Computed values

[r2SCAN meta-GGA] In₂Sn₃S₇(102) surface (space group P2₁/m, monoclinic), S-terminated, with S and InSnS₂ beneath, from the bulk band edges: electron affinity (EA) = 4.6 eV
[r2SCAN meta-GGA] FePS (space group P2₁/c, monoclinic): formation energy per atom = -0.5 eV/atom
[HSE06 hybrid DFT] ordered Hg₀.₅Zn₀.₅Te(100) surface (space group Pmc2₁, orthorhombic), HgTe-terminated, with ZnTe beneath, from the bulk band edges: ionization potential = 5.2 eV
[r²SCAN+rVV10 with HSE06 band edges] K₃Na₂SnP₃ (space group Cmce, orthorhombic), sodium monovacancy (V(Na)), Wyckoff position 8d at (0.08, 0, 0) (remark: further charges may be stable): unpaired electron number in the q = 0 state = 1, unpaired electron number in the q = -1 state = 0.00
[HSE06 hybrid DFT] wurtzite GaN (space group P6₃mc, hexagonal), antimony incorporated on the gallium sublattice (Sb(Ga)) (remark: further charges may be stable): zero-phonon energy for hole capture at a centre of charge +1 = 2.69 eV, lattice relaxation energy for hole capture by the +1 charge state = 0.75 eV, average phonon energy for hole capture in charge state +1 = 77 meV, lower limit on the Huang–Rhys factor for hole capture by a center of charge +1 = 9.8, classical barrier height Eb for nonradiative h⁺ capture at q = +1 = 1.24 eV, emission peak energy for radiative hole capture in charge state +1 = 1.93 eV
[r2SCAN meta-GGA] Rh3PdIn4 (space group R-3m), (10-11) surface, ending in half a plane of Pd over In: work function φ = 4.2 eV
[HSE06 hybrid DFT] SrCuO₂(O₂) (space group P1̄, triclinic), (011) surface plane, O-terminated, with SrO beneath, from the bulk band edges: ionization potential = 6.7 eV
[r²SCAN+rVV10] Ba₃TeS₂(101̄1) surface (space group P3̄m1, trigonal), terminated by half a plane of Te, with Ba beneath, from the bulk band edges: electron affinity (EA) = 2.8 eV
[r2SCAN meta-GGA] 2H-MoS₂ (space group P6₃/mmc, hexagonal), molybdenum divacancy (V(Mo)–V(Mo)) (remark: v_Mo–v_Mo can rearrange into a lower defect): complex binding energy (V(Mo)× + V(Mo)× ⇌ (V(Mo)–V(Mo))×, positive means attraction) = 2.56 eV, complex binding energy (V(Mo)′ + V(Mo)′ ⇌ (V(Mo)–V(Mo))′′, positive means attraction) = 2.22 eV
[r²SCAN with HSE06 band edges] CdGa₄P₄S (space group R3m, rhombohedral), magnesium incorporated on the gallium sublattice (Mg(Ga)), at (0, 0, 0.59) on Wyckoff site 3a, growth optimized to form this defect: energy of formation for net charge 0 with the electron chemical potential at the VBM = 1.59 eV, energy of formation for net charge -1 with the electron chemical potential at the VBM = 1.65 eV
[r2SCAN meta-GGA] Ir3Si5 (space group P21/c), (010) surface, ending in Si over half a plane of Ir2Si2 and 2 Ir: isotropic part of the surface stress tensor (positive for tension) = -1.1 N/m
[r2SCAN meta-GGA] Sr2MgTeO6 (space group C2/m), (001) surface, ending in half a plane of Mg over O: occupied surface-state energy relative to the VBM = 0.14 eV, unoccupied surface-state depth (Ec − Ess) = 0.40 eV, isotropic part of the surface stress tensor (positive for tension) = -1.2 N/m
[r2SCAN meta-GGA] ZrNb5 (space group Cmmm), (110) surface, ending in half a plane of Zr over Nb: surface energy per unit area = 2.2 J/m2
[r²SCAN with HSE06 band edges] Cu₂CdSiSe₂S₂ (space group C2, monoclinic), sulfur monovacancy (V(S)): (2+/0) transition level above the valence band = 0.22 eV, (2+/0) transition level below the conduction band = 1.65 eV, (0/−) acceptor level above the valence band = 1.74 eV, (0/−) acceptor level below the conduction band = 0.12 eV
[r2SCAN meta-GGA] Ag2FeF6 (space group C2/m), (010) surface, ending in Ag over 2 F: surface energy per unit area = 0.4 J/m2
[r²SCAN+rVV10] La₆As₃PS₂(001) surface (space group C2/m, monoclinic), terminated by half a plane of As, with La and S beneath: surface relaxation Δz of the outer As atoms (relative to the slab center, outward positive) = -0.10 angstrom
[r²SCAN+U+rVV10] Ti2IBrCl2 (space group Pmn21): E_hull = 23 meV atom⁻¹, ρ = 3.68 g cm⁻³, E_form (SOC) = -1.533 eV/atom
[r²SCAN+rVV10] Sr₂Au₂Bi(010) surface (space group Cmmm, orthorhombic), terminated by half a plane of Bi, with Sr beneath: isotropic part of the surface stress tensor (positive for tension) = 0.6 N/m
[r²SCAN+U] Sr2NiUO6 (space group P21/c), (001) surface, ending in 2 O over NiU, from the bulk band edges: electron affinity (EA) = 2.4 eV
[r2SCAN meta-GGA] Rb₃Er(PO₄)₂(0001) surface (space group P3̄m1, trigonal), terminated by half a plane of Rb, with O beneath: isotropic part of the surface stress tensor (positive for tension) = 0.4 N/m
[r²SCAN+rVV10] CdInSbTe(011̄8) surface (space group R3m, rhombohedral), CdInSbTe-terminated, with CdInSbTe beneath, from the bulk band edges: ionization potential = 4.9 eV
[r2SCAN meta-GGA] AlP₀.₉₆₉N₀.₀₃₁ (space group F4̄3m, cubic), configurationally random alloy: mixing enthalpy ΔH_mix = 23.4 meV atom⁻¹, mixing enthalpy interaction parameter = 1.569 eV per shared site, ρ = 2.37 g cm⁻³, excess volume relative to Vegard's law = -0.2 %
[HSE06 hybrid DFT] GaTeCl (space group Pnnm, orthorhombic), magnesium incorporated on the gallium sublattice (Mg(Ga)) (remark: further charges may be stable): (0/−) acceptor level above the valence band = 0.64 eV, (0/−) acceptor level below the conduction band = 2.39 eV
[r2SCAN meta-GGA] CuAuF₄(100) surface (space group P1̄, triclinic), terminated by half a plane of Cu, with F beneath, from the bulk band edges: electron affinity (EA) = 5.9 eV
[r²SCAN with HSE06 band edges] Cu2CdGeSe3S (space group Cm), Fe on Cu's site: (+/0) donor level above the valence band = 0.92 eV, (+/0) donor level below the conduction band = 0.10 eV
[r²SCAN with HSE06 band edges] Zn₂SnO₄ (space group Cmmm, orthorhombic), europium incorporated on the zinc sublattice (Eu(Zn)), in the growth limit that most favours this defect (remark: further charges may be stable): formation energy for EF in the middle of the band gap = 0.10 eV
[r²SCAN with HSE06 band edges] LaSb₅O₁₂ (space group R3̄m, rhombohedral), sulfur incorporated on the oxygen sublattice (S(O)), Wyckoff position 18h (0.13, 0.87, 0.72), at the chemical potential limit most favourable to the defect (remark: further charges may be stable): energy of formation for net charge +4 with the electron chemical potential at the VBM = -3.52 eV, energy of formation for net charge +3 with the electron chemical potential at the VBM = -1.33 eV, energy of formation for net charge +2 with the electron chemical potential at the VBM = -0.74 eV, energy of formation for net charge +1 with the electron chemical potential at the VBM = 0.46 eV, energy of formation for net charge 0 with the electron chemical potential at the VBM = 1.57 eV
[r2SCAN meta-GGA] beta-BeO: nearest-neighbour bond length d(Be–O) = 1.61 angstrom
[r²SCAN+rVV10] Eu₄As₂O(101) surface (space group I4/mmm, tetragonal), Eu-terminated, with As beneath: work function φ = 2.6 eV
[PBE0] HfO2 (space group Pca21), Al on Hf's site next to Y on Hf's site (remark: the host may rearrange around Al_Hf–Y_Hf(+1); the host may rearrange around Al_Hf(+1)): complex binding energy (Al(Hf)• + Y(Hf)× ⇌ (Al(Hf)–Y(Hf))•, positive means attraction) = 1.37 eV
[CCSD(T) embedded in RPA+] zinc-blende AlAs, magnesium diffusing interstitially, doubly positive: barrier to long-range migration in 3D = 1.08 eV
[r²SCAN+rVV10 with HSE06 band edges] SrY2S4 (space group Cmcm), Zr on Y's site, in the growth that favours it most (remark: further charges may be stable): energy of formation for net charge +1 with the electron chemical potential at the VBM = -1.72 eV, energy of formation for net charge 0 with the electron chemical potential at the VBM = 0.14 eV